SmCu₃Fe₄O₁₂ [Im3̄] | r2SCAN+U | Sm 5d electron count per atom (filled states) 1.2 | centre of gravity of the occupied Sm 5d states with respect to the top of the valence band -3.17 eV | Cu 3d electron count per atom (filled states) 9.1 | centre of gravity of the occupied Cu 3d states with respect to the top of the valence band -3.92 eV | Fe 3d electron count per atom (filled states) 5.6 | centre of gravity of the occupied Fe 3d states with respect to the top of the valence band -5.51 eV